Computed values

ωB97X-D3(BJ) gives gaseous CrOBr⁺ (triplet, cation of: bromooxochromium) (remark: a ground state's spin is unsure) a Cr Hirshfeld charge of 1.06 e, an O Hirshfeld charge of -0.11 e, a Br Hirshfeld charge of 0.05 e, a Hirshfeld spin population ρ_spin(Cr) of 2.27, a Hirshfeld spin population ρ_spin(O) of -0.32 and a Hirshfeld spin population ρ_spin(Br) of 0.05.
r2SCAN meta-GGA predicts that W (tungsten) (space group Im-3m) (constant hydrostatic P = −2 GPa, tension ∥ [111], other σij relaxed, σ and ε referenced to the state under P alone) has a true tensile stress σ at ε = 15% of 32.8 GPa, a true tensile stress σ at ε = 17.5% of 36.0 GPa, a true tensile stress σ at ε = 20% of 38.6 GPa, a true tensile stress σ at ε = 22.5% of 40.7 GPa, a true tensile stress σ at ε = 25% of 41.7 GPa and a true tensile stress σ at ε = 27.5% of 41.1 GPa.
r²SCAN+rVV10 predicts that the removal of one surface atom as SiF(g) on Si0.5Ge0.5(100)-(2×1), with one H on each dimer atom, after replacing 3.3 H per nm² by F (1.23 nm² cell) (remark: not checked against measurements; an upper bound; one random arrangement of the alloy) has a removal energy at the easiest site found, with any ligands taken from the surface of 5.71 eV.
r2SCAN meta-GGA gives Si-terminated fluorite NiSi2(111) under a thin melt-quenched Al2O3 layer (50 overlayer atoms per nm² in a surface cell of 151 Å², substrate cut with the next (Ni) layer 0.78 Å below its top layer, 2 samples averaged) (remark: not checked against measurements; a learned potential made the layer) a k∥-conserving fraction of electron reflection of 0.67 and a share of reflected electrons that change band of 0.33.
transition-state theory on optB88-vdW//r²SCAN+rVV10 predicts that the reaction Mo(cht)(CO)3 → C10H7MoO3* + H* (by C-H scission, on the surface's metal atoms; Mo(cht)(CO)3 = tricarbonyl(cycloheptatriene)molybdenum) at a full inhibitor layer of acetic acid (bound by AcOH → C2H3O2* + ½ H2; 5.6 per nm²), less one molecule per cell, on TiN (100), bare (10 Pa gas pressure, 1.78 nm² cell) (remark: not checked against measurements; with estimated vibrations) has an Arrhenius activation energy at 250 °C, relative to the adsorbed state of 2.43 eV, a common logarithm of the forward reaction rate coefficient (per second, from the adsorbed state) at 250 °C of -10.3, a log10(k_−1/s⁻¹) for the reverse step at 250 °C of 11.7 and a log10 of the reaction probability at 250 °C of -18.3.
DFT (PBEsol) gives w-Al0.75Sc0.25N:La with La at 8.33% of cation sites ((0001) film, +1% biaxial strain, one Al32Sc12La4N48 SQS) (remark: not checked against measurements) a vL along c at constant D of 8.04 km s⁻¹.
optB88-vdW//rev-vdW-DF2 predicts that the reaction of adsorbed NH3 with adsorbed Cl to form adsorbed NH2 and adsorbed HCl on the Al-terminated (100) facet of RuAl (remark: not checked against measurements) has a surface reaction energy ΔE, each adsorbate in its own cell of 1.47 eV.
transition-state theory on HSE06-D3(BJ)//r²SCAN+rVV10 predicts that the reaction Mo(MeCp)(CO)2(NO) → Mo(MeCp)(CO)(NO)* + CO (Mo(MeCp)(CO)2(NO) = dicarbonyl(methylcyclopentadienyl)(nitrosyl)molybdenum) on amorphous Si3N4 with 4.3 NH2 and 4.3 NH per nm² (1.16 nm² cell, gas at 10 Pa) (remark: r2SCAN+rVV10 missed its lab check on sticking probabilities; its edge-sharing tetrahedra may be unusually reactive; one patch of a glass that a learned potential made; the slab has a lower form) has an Arrhenius activation energy at 250 °C, relative to the adsorbed state of 1.26 eV, a common logarithm of the forward reaction rate coefficient (per second, from the adsorbed state) at 250 °C of 0.4, a log10(k_−1/s⁻¹) for the reverse step at 250 °C of 6.1 and a log10 of the reaction probability at 250 °C of -9.1.
rev-vdW-DF2 gives the band of the twist of CH2 bonded to C and S (mixed with the rock of CH3 bonded to C; the higher in wavenumber of 2 such; one mode per cell) at the reacting site after the step EtSH → SEt* + H* (EtSH dissociates at a bond to H) on bare cobalt (0001) substrate (slab model with a cell area of 0.8 nm²) (remark: not checked against measurements; the product may have lower forms) an infrared intensity per cell for polarization perpendicular to the surface of 0.0 km/mol.
r2SCAN meta-GGA predicts that C on Si's site next to interstitial N in diamond cubic Si (space group Fd-3m) (charge 0, C1 symmetry, atom: the defect's C, with 4 Si as neighbours) has an on-site IFC along the stiffest principal axis (rest of the lattice fixed) of 17.2 eV/Å², a second-largest eigenvalue of the single-atom Hessian (all other atoms frozen) of 13.9 eV/Å² and an on-site force constant along the softest direction (all other atoms fixed) of 12.9 eV/Å².
r²SCAN-D4/SMD//B3LYP-D4 predicts that Ge–Si oxidation by H2O2(aq) in SiGe modeled as the GeH(GeH3)2-SiH3 cluster (3 additional explicit water molecules, 1 M etchant, single-step oxidation, alternative to the lowest pathway found) (remark: this method missed its lab check; ωB97M-V's barriers for Ge and SiGe are far above those from measured etch rates) has a Gibbs free energy of activation ΔG‡ at 25 °C for the greatest climb from the reactants or any previously reached minimum of 86.6 kJ/mol.
r²SCAN+rVV10 predicts that Pca2₁ Hf0.5Zr0.5O2 with 3.12% Gd on cation sites and 1.56% F on anion sites (σ = 0, one Zr16Hf15GdO63F SQS supercell, coherent polarization reversal with polar/spacer layer exchange) (remark: another path to the same state is lower; 4f levels left out) has a volume per cation site (TS) of 35.99 Å3 and a calculated electronic band gap (at the transition state) of 5.09 eV.
LAK on r²SCAN geometries predicts that the 24 Zn atoms in InGaZnO4 quenched into the amorphous state at 270 K ps⁻¹ (non-defective cell, melt-quench realization 3) (remark: such values missed their lab check; a learned potential made the glass) has a mean absolute C_Q(⁶⁷Zn) (all sites) of 23.3 MHz, an average absolute nuclear quadrupole coupling constant (C_Q) of ⁶⁷Zn for the 18 sites with 4-fold oxygen coordination of 21.9 MHz and an average absolute nuclear quadrupole coupling constant (C_Q) of ⁶⁷Zn for the 5 sites with 5-fold oxygen coordination of 23.2 MHz.
PBEsol ΔSCF on r²SCAN+rVV10 geometries gives a C atom (in C12H15HfO; bonded to 3 C and Hf; one of 2 alike) of the adsorbed product of the step O-Hf(MeCp)2(OMe)* + H2O + H2O → O-Hf(MeCp)2(OH)* + MeOH + H2O (earlier: Hf(MeCp)2Me(OMe) binds at O-H and loses Me as CH4) on α-cristobalite SiO2 (101) with silanol number αOH = 4.9 nm⁻² (single silanols) (coverage = 0.61/nm2) (remark: not checked against measurements; the product may have lower forms) a core-level C 1s binding-energy shift (relative to C bonded to 3 C and Hf in gaseous Hf(MeCp)2Me(OMe)) of 0.49 eV.
PBEsol at r²SCAN's lattice predicts that the C-B pair (C_i–B_C) in 4H-silicon carbide (space group P63mc) (4H polytype, charge -1, Cs symmetry, local vibrational mode: the highest of 3 found about its light atoms, shared by the defect's C and B) has a mode frequency (harmonic) of 1340 cm-1.
r²SCAN on r²SCAN+rVV10 geometries gives the reaction Si-F + H2O → Si-OH + HF of one molecule with one Si-F bond in F-doped silicon oxide (SiOF) with 7 at.% F (amorphous Si36F8O68 model) (at the bond with the most stable TS found) (remark: barely checked against measurements; the glass is a bond-switching model; probably about 0.2 eV too low, to judge by coupled cluster on molecules) a transition-state energy above the molecule's lowest state beside the bond of 0.39 eV.